DFT results

ωB97M-V/SMD//B3LYP-D4 predicts that the breaking of the silicon-silicon bond in Si(OH)3-SiH3 (a molecular model of silicon) by the F⁻ ion in water (no further explicit waters, etchant at 1 mol/L, associative path) (remark: this method missed its lab check; with so few waters the separated reactants lie too high, so the etchant seems too reactive) has a relative Gibbs energy of the post-reaction complex (25 °C, separated reactants as zero) of -143.8 kJ/mol.
r²SCAN+rVV10 predicts that the reaction Si-CH3 + NH3 → Si-NH2 + CH4 of one molecule with one Si-CH3 bond in organosilicate glass (SiCOH) with two methyl groups to three Si (modelled as Si27C18O45H54) (at one 1.83 Å bond picked for a low transition state, with the attacked Si bonded to 3 O and 1 C, and the leaving C to 3 H and 1 Si at angles of 110°, 110° and 113° to the bond) (remark: the glass is a bond-switching model) has a ΔE_ZPE (free gas + empty glass → pre-reactive complex) of 0.13 eV, a ΔZPE‡ relative to the separated gas molecule and glass host of -0.06 eV and a change in zero-point energy on reaction, from the free gas and the empty glass to the reacted glass and the free by-product of -0.01 eV.
r²SCAN+rVV10//rev-vdW-DF2 predicts that OH on Si-terminated tetragonal MoSi2(112) with 14.5 preadsorbed O atoms per nm² (1.24 nm² cell) (remark: the same calculation in rev-vdW-DF2 missed its lab check on clean surfaces; the surface itself rearranges; the layer rearranges into a lower form than its reference; the layer has a lower arrangement that the search missed; may include a further rebuilding of the surface) has a formation energy relative to H2O(g) and H2(g) of -1.11 eV and an adsorption energy penalty vs. the clean surface (positive = weaker binding) of 0.36 eV.
ωB97M-V//r²SCAN+rVV10 gives FeCp2 adsorbed on hydroxylated α-Al2O3(0001), with 15.3 bridging OH per nm² (coverage 0.73 per nm², intact) (remark: not checked against measurements) an adsorption energy (negative if bound) of -0.80 eV.
r²SCAN+rVV10 predicts that O3(ads) on TiN(111) with NH termination, one NH on every next nitrogen lattice site (coverage 1.08 per nm², reacted: split into O2H (with H from the surface, on Ti) and O (on Ti), 1 O-O bond opened) (remark: not checked against measurements; an idealized termination; other products may be lower) has an adsorption energy with surface reaction, referenced to the gas-phase molecule (exothermic negative) of -4.68 eV.
transition-state theory on ωB97M-V//r²SCAN+rVV10 predicts that the reaction [C2H5O]* + MoO2Cl2 → Cl* + [C2H5O]MoO2Cl at a full inhibitor layer of ethanol (bound by EtOH + OH* → C2H5O* + H2O; 3.4 per nm²) on amorphous SiO2 surface bearing 4.1 OH groups per nm² (1.45 nm² cell, gas at 10 Pa) (remark: not checked against measurements; an unconfirmed saddle; one patch of a glass that a learned potential made; the slab has a lower form; with estimated vibrations) has a log10 of the net rate per site in s⁻¹ at 250 °C, ignoring competing reactions of -6.2, a log10 of the net rate per site in s⁻¹ at 400 °C, ignoring competing reactions of -5.0 and a log10 of the net rate per site in s⁻¹ at 550 °C, ignoring competing reactions of -4.2.
r²SCAN+rVV10 predicts that a slab model of the antipolar orthorhombic Pbca ZrO2 (011) surface (free-standing, 8 cation layers) (indexed on a 10.1 × 5.3 × 5.1 Å cell, bare) (remark: not checked against measurements) has an avg. bond length of surface O (CN = 2) of 2.01 angstrom, an average Bader charge of 2-fold coordinated surface O of -1.27 e, an avg. bond length of surface O (CN = 3) of 2.15 angstrom and an average Bader charge of 3-fold coordinated surface O of -1.33 e.
ωB97M-V//ωB97X-D3(BJ) predicts that the gas-phase dissociative ionization e⁻ + cod → C8H11 (SMILES [CH]1/C=C\CC/C=C\C1) + H⁺ + 2 e⁻ (parent molecule: 1,5-cyclooctadiene) has a thermochemical threshold at 0 K of 17.06 eV.